DFT results

* Ti$_{5}$Ge$_{3}$ (space group P6$_{3}$/mcm, No. 193), substitutional Si impurity at the Ge site, substituted fraction x = 1/12: MS0 density of states within about 0.4 eV of the Fermi energy 0.631 states/eV per atom
* Ni$_{3}$Rh$_{2}$, (0001) film, thickness ≈ 10 Å, indexed as {111} in the underlying cubic cell, Co substituted for the outermost Ni: r²SCAN magnetic moment per atom 1.25 μB/atom
* GaInNAs (space group Cm, No. 8): PET-OMAD-S (machine-learned potential) incompressibility 86 GPa
* PdRaO$_{2}$ (space group Cmcm, No. 63), substitutional N impurity at the O site, substituted fraction x = 1/16: r²SCAN net spin magnetisation per cell 1 μB, maximum local spin moment 0.552 μB